Simulation summary

Crystal & Space group & Theory & Result \\
\hline
Sc3InS & Pnma & r2SCAN meta-GGA & electrons per atom (filled shells, S 3p) 4.7; band centre from the Fermi level (filled shells, S 3p) -5.52 eV \\
Zr4Cr & I4/m & r2SCAN meta-GGA & electrons per atom (filled shells, Zr 4d) 3.1; band centre from the Fermi level (filled shells, Zr 4d) -1.44 eV; electrons per atom (filled shells, Cr 3d) 4.9; band centre from the Fermi level (filled shells, Cr 3d) -2.36 eV \\
ordered BaIn$_{0.5}$Ga$_{1.5}$Ge$_{2}$ & P-4m2, No. 115 & r2SCAN meta-GGA & electrons per atom (filled shells, Ba 5p) 5.9; band centre from the Fermi level (filled shells, Ba 5p) -14.24 eV; electrons per atom (filled shells, In 5s) 1.2; band centre from the Fermi level (filled shells, In 5s) -5.76 eV; electrons per atom (filled shells, In 5p) 2.0; band centre from the Fermi level (filled shells, In 5p) -4.37 eV \\
Rb$_{2}$MoO$_{2}$F$_{4}$ & Cmc2$_{1}$, No. 36 & r2SCAN meta-GGA & electrons per atom (filled shells, F 2p) 5.6; band centre from the valence band top (filled shells, F 2p) -2.22 eV \\